Simulation summary

1. SrS3 (strontium trisulfide), film, in (100) orientation,, around 13 Å in thickness: r²SCAN electron affinity χ 3.9 eV
2. Ga4AlSb5 [I-4], (100) surface, 4.8 Å film: HSE06 electron affinity χ 4.2 eV
3. Ca2SiS4 (calcium thiosilicate) [Fddd], (010) surface, 11.9 Å thick: HSE03 electron affinity χ 3.0 eV
4. Cd2HgSe2Te [P3m1], (11-20) surface, 8.8 Å film: r2SCAN+D3(BJ) electron affinity χ 4.2 eV
5. NiS6F2 [C2/m], sheet, 2 layers: r2SCAN+rVV10 (remark: not the ground state; doubtful: the k-points may have missed a band edge, or a crossing of bands) electron affinity χ 4.6 eV
6. AlPSe3 [R3], two-dimensional (2D) nanosheet, 1L: LDA (remark: doubtful) electron affinity χ 4.2 eV
7. RbIF, film, in (101) orientation,, about 8 Å thick, orientation given in the ordered crystal's axes, with potassium in place of the outermost rubidium: HISS electron affinity χ 2.4 eV
8. MgMoN2 [P63/mmc], (11-20) surface, 4.3 Å film: r²SCAN electron affinity χ 3.8 eV
9. ordered In0.4Ga0.2Al0.4As [Imm2], (010) surface, 4.1 Å thick: HSE06 electron affinity χ 3.5 eV
10. ordered Rb0.5K0.5ZnP [P-3m1], (11-20) surface, 10.1 Å thick: SCAN+rVV10 electron affinity χ 2.3 eV
11. SbAsO3 [P21/c], sheet, 1 layer: LDA electron affinity χ 2.3 eV
12. AgInSe2 [Pna21], (010) surface, 4.3 Å film: PBEsol electron affinity χ 3.9 eV
13. LiFrPo [P4/nmm], (100) surface, 10.3 Å thick: HSE06 electron affinity χ 2.1 eV
14. ZrF4 (zirconium tetrafluoride), two-dimensional (2D) nanosheet: PBEsol electron affinity χ 4.1 eV
15. BiYO2I2, two-dimensional (2D) nanosheet: rMS-RPBEl (remark: doubtful) electron affinity χ 4.2 eV
16. ordered LiNbSe1.5S0.5 [P3m1], (11-20) surface, 8.6 Å thick: PBEsol electron affinity χ 4.2 eV
17. AlB2PAs2 [Imm2], (100) surface, 7.0 Å thick: WC electron affinity χ 4.9 eV
18. Cd3S2Se [Cc], (010) surface, 7.3 Å thick: HSEsol electron affinity χ 4.1 eV
19. ordered Ga1.5Al0.5NAs [Cm], (010) surface, 7.1 Å thick: HISS+SOC (remark: doubtful: this k-mesh is coarse for a metal) electron affinity χ 3.7 eV
20. cesium nickel chloride (Cs2NiCl5) [I4mm], (100) surface, 7.2 Å thick: r²SCAN electron affinity χ 5.6 eV
21. TbAgTe2 [P-421m], (001) surface, 9.4 Å film: r²SCAN (remark: not the ground state) electron affinity χ 4.7 eV
22. Rb2TeBr4I2 [I4/m], (101) surface, 12.7 Å thick: HSE06 electron affinity χ 3.7 eV
23. ordered Sr0.5Ca0.5TiO3 [I-42m], (100) surface, 10.8 Å thick: r²SCAN electron affinity χ 3.5 eV
24. SrO4Cl2 [Ccce], two-dimensional (2D) nanosheet, 2 ML: vdW-DF3-opt2 electron affinity χ 2.1 eV
25. SnI2 (tin(II) iodide) [C2/m], two-dimensional (2D) nanosheet, 1L: r²SCAN electron affinity χ 3.6 eV
26. ordered Ga0.6Al0.4P0.2Sb0.8 [R3m], (11-20) surface, 6.4 Å thick: AM05 electron affinity χ 4.6 eV
27. yttrium gallium nitride (YGaN2) [P3m1], (11-20) surface, 3.5 Å thick: vdW-DF electron affinity χ 1.6 eV
28. strontium lead sulfide (Sr4PbS5) [I4/mmm], (100) surface, 8.4 Å thick: optB86b-vdW electron affinity χ 2.8 eV
29. Sc2Zn2O5 [P-3m1], (10-10) surface, 8.3 Å film: r2SCAN+D3(BJ)-ATM electron affinity χ 3.7 eV
30. cadmium tin zinc oxide (CdSnZnO3) [P21/m], (010) surface, 6.6 Å thick: PBEsol electron affinity χ 4.2 eV
31. Ge5Si [P21/m], (010) surface, 8.0 Å film, hydrogen-capped: SCAN electron affinity χ 3.3 eV
32. titanium iron platinum antimonide (Ti2FePtSb2) [I-42d], (110) surface, 4.3 Å thick: PBEsol electron affinity χ 4.2 eV